Computed values

r2SCAN meta-GGA run on Cd2MgTe4Zn (Pm, no. 6), under 4.5 GPa pressure finished: hole effective mass mh* harmonically averaged over directions = 0.288 m_0
DFT-LDA run on AlN (aluminium nitride) (Pa-3, no. 205) finished: hole effective mass mh* harmonically averaged over directions = 0.773 m_0